DFT results

Formula & Case & Functional & Remark & Result \\
\hline
amorphous In-Ga-Zn oxide (In:Ga:Zn = 2:1:2) & O atom (bonded to 3 In and 1 Ga; 2.83 Å from the defect) at an O vacancy (charge +2; the missing O was bonded to 2 In, 1 Ga and 1 Zn; nearest metals Ga at 1.6 Å, Zn at 2.1 Å, In at 2.6 Å, In at 2.8 Å and Zn at 3.4 Å) & r²SCAN & such values missed their lab check; a learned potential made the glass & quadrupole coupling C_Q of ¹⁷O -0.94 MHz; field-gradient asymmetry η 0.70 \\
nitrogen vacancy (V_N) in the vicinity of the Al$_{2}$SiO$_{5}$/GaN(0001) interface & in GaN, 1.5 Å from interface 1 (GaN (0001), Ga face, against Al$_{2}$SiO$_{5}$), 4 Ga neighbours & HISS & one site in one model; one charge is only metastable; a charge may be bound only by the small cell; the same calculation in HSE06 missed its lab check & transition level above valence band of GaN (-1/-2) 5.05 eV; transition level above valence band of GaN (-2/-3) 4.82 eV \\